Calculated properties

PBE+U gives triclinic MnAg5F8 (P-1) a volume of 16 Å³ per atom.